Within PBEsol, B19 PtTi (Pmma) is found to have a density of states within about 0.4 eV of the Fermi level of 1.009 states/eV per atom.
Ba2O10Ru3 (P-1) was studied in r2SCAN+D3(BJ), where its density of states within about 0.4 eV of the Fermi level equals 0.559 states/eV per atom.
Within PBEsol, a neutral Ta vacancy (VTa) in AlTa (P6_3/mmc) (36-atom supercell) is found to have a density of states within about 0.4 eV of the Fermi level of 0.607 states/eV per atom.
Br substituting for S (BrS) (site 2 of 3) in Hf4MgS8 (C2/m) (1 out of 16) was studied in r²SCAN, where its density of states within about 0.4 eV of the Fermi level equals 0.348 states/eV per atom.
Within HSE12, a neutral Pt vacancy (VPt) (site 1 of 4) in GePt2Si (Pmc2_1) (32-atom supercell) is found to have a density of states within about 0.4 eV of the Fermi level of 0.195 states/eV per atom.
Within PBEsol, Fe2Pd4S3Se (Cm) is found to have a density of states within about 0.4 eV of the Fermi level of 0.537 states/eV per atom and an energy of mixing from FePd2Se2 and FePd2S2 in the Ibam structure of 3.455 meV/atom.
Within MS-B86bl, Ge substituting for Al (GeAl) (10-fold site) in Al2Pd (Pnma) (1 out of 16) is found to have a density of states within about 0.4 eV of the Fermi level of 0.242 states/eV per atom.
Pd2Pu (Fd-3m) was studied in LDA, where its density of states within about 0.4 eV of the Fermi level equals 2.304 states/eV per atom, its spin polarisation near the Fermi level equals 79.69 % and its largest spin moment on one atom equals 5.133 μB.
Within r²SCAN, Nb6CN5 (P-6m2) is found to have a density of states within about 0.4 eV of the Fermi level of 0.285 states/eV per atom.
Within HSE06, P substituting for As (PAs) in AsSn2Te (R3m) (1 out of 7) is found to have a density of states within about 0.4 eV of the Fermi level of 0.387 states/eV per atom.
Pd4Zn2SnGe (P4/mmm) was studied in HSE06, where its density of states within about 0.4 eV of the Fermi level equals 0.303 states/eV per atom.
Within v2-sregTM, a neutral N interstitial defect (N_i) in BiPd14Zr (P4/mmm) (32-atom supercell) is found to have a density of states within about 0.4 eV of the Fermi level of 0.896 states/eV per atom.
Within r²SCAN, a neutral Te vacancy (VTe) in BHf2Te (R-3m) (28-atom supercell) is found to have a density of states within about 0.4 eV of the Fermi level of 0.385 states/eV per atom.
Within TM, Ir2Li3Mg2Zn (C222) is found to have a density of states within about 0.4 eV of the Fermi level of 0.344 states/eV per atom.
Within BEEF-vdW, AlCdY (Cmcm) is found to have a density of states within about 0.4 eV of the Fermi level of 0.614 states/eV per atom.
Al8CaSr3 (P3m1) was studied in WC, where its density of states within about 0.4 eV of the Fermi level equals 0.496 states/eV per atom.
Neutral Zn on the Sc site (ZnSc) (8-fold site) in AlSc4Zn3 (R-3m) (32-atom supercell) was studied in r2SCAN+D3(BJ), where its density of states within about 0.4 eV of the Fermi level equals 0.648 states/eV per atom.
A neutral In vacancy (VIn) (next to 8 Hf and 4 In) in Hf5In3 (Cmmm) (32-atom supercell) was studied in HSE06, where its density of states within about 0.4 eV of the Fermi level equals 0.605 states/eV per atom.
Pb substituting for Pt (next to 3 Al and 5 Ru) in Ru3Pt4NiAl4 (Cm) (1 in 12) was studied in r²SCAN, where its density of states within about 0.4 eV of the Fermi level equals 0.670 states/eV per atom.
Ag substituting for Pd (AgPd) in Ca6GePd2 (P31m) (1 out of 6) was studied in HSE06, where its density of states within about 0.4 eV of the Fermi level equals 0.460 states/eV per atom.
Within HSE12s, Zn substituting for Ni (ZnNi) (site 4 of 4) in Al6CoNi4Rh (Pmm2) (1 out of 8) is found to have a density of states within about 0.4 eV of the Fermi level of 0.208 states/eV per atom, a spin polarisation near the Fermi level of 4.79 %, a net spin moment of the cell of 5.017 μB and a largest spin moment on one atom of 1.675 μB.
Within r²SCAN, Au substituting for Ag (AuAg) in AgY4 (I4/m) (1 out of 5) is found to have a density of states within about 0.4 eV of the Fermi level of 1.246 states/eV per atom.
AlCuPt2 (Pmmm) was studied in HSE06, where its density of states within about 0.4 eV of the Fermi level equals 0.193 states/eV per atom.
Within PBEsol, Nb4Pt5 (I4/mmm) is found to have a density of states within about 0.4 eV of the Fermi level of 0.927 states/eV per atom.